r2SCAN+rVV10 gives a free-standing (011) film of 8 cation layers cut from polar orthorhombic (Pca21) ZrO2 (polar axis c, 1×2 cell, with 1 × (O²⁻ added on the positive face and O²⁻ taken off on the negative face) per 76 Å² cell) (remark: not checked against measurements) a cation layer 1–2 spacing change vs. bulk (layer 1 at the positive polar face) of -16.7 %, a cation layer 2–3 spacing change vs. bulk (layer 1 at the positive polar face) of 5.1 %, a cation layer 3–4 spacing change vs. bulk (layer 1 at the positive polar face) of -3.1 %, a cation layer 4–5 spacing change vs. bulk (layer 1 at the positive polar face) of 1.5 %, a cation layer 5–6 spacing change vs. bulk (layer 1 at the positive polar face) of -2.0 % and a cation layer 6–7 spacing change vs. bulk (layer 1 at the positive polar face) of 5.3 %.
RPBE//rev-vdW-DF2 gives an adlayer of CHC on Si-terminated TaSi2(10-12) (1.53 nm² cell) (remark: not checked against measurements; the surface itself rearranges) a mean energy of formation per adsorbate from CH4(g) and H2(g) at 6.5 per nm² of 3.54 eV, a mean energy of formation per adsorbate from CH4(g) and H2(g) at 9.2 per nm² of 3.79 eV and a mean energy of formation per adsorbate from CH4(g) and H2(g) at 11.8 per nm² of 4.10 eV.
ωB97M-V//PBE0-D3(BJ) predicts that the gas-phase reaction Ru(iPr-amd)3 + H2O → Ru(OH)(iPr-amd)2 + HiPr-amd (iPr-amd: N,N'-diisopropylacetamidinato) (remark: not checked against measurements) has a heat of reaction at 298 K (ΔH, negative if exothermic) of 105.2 kJ/mol, a Gibbs free energy of reaction at 298 K and 1 bar of 77 kJ/mol, a Gibbs free energy of reaction at 500 K and 1 bar of 59 kJ/mol and a Gibbs free energy of reaction at 700 K and 1 bar of 42 kJ/mol.
HSE06 + transition-state theory with r2SCAN prefactors predicts that an O vacancy in amorphous In-Ga-Zn oxide (In:Ga:Zn = 3:1:2) (168-atom sample no. 6) (remark: a learned potential made the glass; not checked against measurements; corrected for the glass's own relaxation; a lower path may be missing) has an activation energy of diffusion for the defect in the +2 charge state, 100–400 °C of 1.45 eV and a lg(D0 / cm² s⁻¹), charge state +2, Arrhenius fit over 100–400 °C of -1.0.
DD-r2SCAN gives the complex formed by Li in an interstitial position and a substitutional Zn dopant in diamond cubic elemental silicon [Fd-3m, No. 227] (total spin moment of 1 μB in the 0 charge state and 0 μB in the -1 charge state) a (0/-) thermodynamic transition level above the valence band edge of 0.24 eV and a (0/-) thermodynamic transition level below the conduction band edge of 0.91 eV.
transition-state theory on ωB97M-V//r2SCAN+rVV10 predicts that the reaction [C5H9O2]* + HfCp(NMe2)3 → NMe2* + [C5H9O2]Hf(C5H5)(NMe2)2 (HfCp(NMe2)3 = (cyclopentadienyl)tris(dimethylamido)hafnium) at a full inhibitor layer of pivalic acid (bound by tBuCOOH + NH2* → C5H9O2* + NH3; 3.4 per nm²), less one molecule per cell, on amorphous Si3N4, surface groups: 4.3 NH2/nm² + 4.3 NH/nm² (in-plane cell area 1.16 nm², pressure of the gas 10 Pa) (remark: not checked against measurements; from a constrained structure, not a true saddle; its edge-sharing tetrahedra may be unusually reactive; one patch of a glass that a learned potential made; the slab has a lower form; with estimated vibrations) has a lg(k/s⁻¹) for the reaction starting from the adsorbed state, 250 °C of -29.1.
transition-state theory on ωB97M-V//r2SCAN+rVV10 with a CCSD(T) cluster correction gives the etch step (*Ge)2(*SiH)GeH + H2O(g) + H2O(g) → (*Ge)2(*SiH)Ge(OH) + H2(g) + H2O(g) (H2O replacing H, with a second H2O as the proton's relay) on Si0.5Ge0.5(100)-(2×1), with one H on each dimer atom (1.22 nm² cell) (remark: r2SCAN+rVV10 missed its lab check on barriers; one random arrangement of the alloy) a log10(k/s⁻¹) from the adsorbed state at 25 °C of -25.2, a log10(k/s⁻¹) from the adsorbed state at 250 °C of -10.0 and a log10(k/s⁻¹) from the adsorbed state at 600 °C of -2.0.
r2SCAN+rVV10 predicts that the initially bare (100) surface of TiN after N→O exchange of 8.4 per nm² (simulation cell with a 0.71 nm² cross-section parallel to the surface) has a φ of 2.43 eV and a modification-induced work function change, ΔΦ of -0.37 eV.
ωB97M-V//ωB97X-D3(BJ) gives the gas-phase dissociation OF2⁻ (much stretched) → OF⁻ + F (remark: not checked against measurements) a dissociation energy at 0 K of 1.93 eV.
ωB97M-V//ωB97X-D3(BJ) gives the gas-phase dissociation Rh(C5Me5)(CO)⁺ → Rh(CO) + C5Me5⁺ (remark: not checked against measurements) a dissociation energy at 0 K of 3.68 eV.
GGA-PBEsol predicts that pseudomorphic iridium on silver (110) (remark: the same calculation in r2SCAN+rVV10 missed its lab check on wetting) has a formation energy per atom of monolayer 1 relative to the unstrained bulk metal (negative = wetting) of 2.42 eV, a film growth energy per atom for monolayer 2, referenced to the relaxed bulk metal of -0.54 eV, a change in surface free energy from the first ML at 0 K, with the metal chemical potential set to the bulk metal of 3.34 J/m2, a binding energy per atom of the first monolayer relative to free atoms (positive = bound) of 5.96 eV and an E_buried − E_overlayer per film atom, for the first monolayer under the top substrate layer of -0.81 eV.
r2SCAN-D4//ωB97X-D3(BJ) gives the gas-phase dissociative ionization e⁻ + BH2(vinyl) → BH2⁺ + C2H3 + 2 e⁻ (remark: not checked against measurements) a thermodynamic threshold (T = 0 K) of 13.24 eV.